Computed values

Task: estimate the r2SCAN result for RuWO5 (space group Amm2) (+0.75% biaxial strain in the (010) plane).
Answer: mean density of states in a window of roughly ±0.2 eV centred on E_F 0.254 states/eV per atom, elastic strain energy 2.241 meV per atom and mean biaxial stress (tension positive) 4.018 GPa

Q: What does r2SCAN give for LaFe2 (space group Fd-3m) (no spin)?
A: The calculated energy band gap is 0.00 eV.